r²SCAN run on rhombohedral F6 Ir1 Pb1 in #148 finished: heat of formation = -2.0 eV/atom
MACE-MPA-0 (machine-learned potential) run on orthorhombic Fe1 Ge1 Hf2 in #63 finished: heat of formation = -0.5 eV/atom
HSE06 run on Mg3Y2Lu2Co2 in C2/m, C2/m order with 42% unlike pairs (remark: doubtful: it includes the strain energy of another functional's geometry) finished: heat of formation = 0.0 eV/atom
optPBE-vdW run on monoclinic Mo1 Ti1 in #12 finished: heat of formation = -0.1 eV/atom
mBEEF run on rhombohedral O3 Si1 Zn1 in #161 finished: heat of formation = -2.2 eV/atom [experiment: O3 Si1 Zn1 (phase not stated): formation enthalpy -294.6 kcal/mol (298 K)]
r²SCAN run on Sr2RuFeS6 in C2/m (remark: doubtful: it includes the strain energy of another functional's geometry) finished: heat of formation = -1.0 eV/atom
MACE-MPA-0 (machine-learned potential) run on α-NbO2 in I41/a finished: heat of formation = -2.6 eV/atom [experiment: formation enthalpy -796.2 kJ/mol (298 K)]
r²SCAN run on orthorhombic Ge3 Hf1 in #63 finished: heat of formation = -0.3 eV/atom
r2SCAN+D3(BJ) run on Sb2S2Se in R-3m finished: heat of formation = -0.3 eV/atom
r2SCAN+D3(BJ) run on rhombohedral Al1 Au6 in #148 finished: heat of formation = -0.1 eV/atom
PET-OMat-S (machine-learned potential) run on orthorhombic ordered ZnS0.25Se0.75 in #38 finished: heat of formation = -0.7 eV/atom
HSE06+D3(BJ) run on rhombohedral Lu1 P1 Te1 Zn1 in #166 (remark: doubtful: it includes the strain energy of another functional's geometry) finished: heat of formation = -1.0 eV/atom
GGA-PBEsol run on rhombohedral O6 Pb1 Sr2 Zr1 in #146 finished: heat of formation = -2.6 eV/atom
GGA-PBEsol run on In4SbAs3Sn4S4 in R3m finished: heat of formation = -0.2 eV/atom
OFR2 run on monoclinic Co1 Pd2 Si4 Ti1 in #6 (remark: doubtful: it includes the strain energy of another functional's geometry) finished: heat of formation = -0.4 eV/atom
LDA run on cubic Ag4 Sn1 Sr1 in #216 (remark: doubtful: it includes the strain energy of another functional's geometry) finished: heat of formation = -0.3 eV/atom